First-principles data

crystal & symmetry & case & theory & remark & result \\
\hline
low quartz (SiO₂) & - & vacancy-zirconium pair (V_Si–Zr_Si), q = -1, S = 1/2, approximately C1 symmetry & PBEsol on HSE06 geometries & - & net spin on all the O atoms 1.00 electrons; net spin on all the Si atoms 0.01 electrons; net spin on all the Zr atoms -0.01 electrons \\
anatase TiO2 & I41/amd & vacancy of Ti, charge -3, spin 1/2, about C2v symmetry & HSE06 & this charge is never the stable one & net spin on all the O atoms 1.06 electrons; net spin on all the Ti atoms -0.06 electrons \\
monoclinic ZrO₂ & - & native zirconium interstitial (Zrᵢ), q = +3, S = 1/2, approximately C1 symmetry & DD-PBE0 on HSE06 geometries & - & net spin on all the O atoms 0.23 electrons; net spin on all the Zr atoms 0.77 electrons \\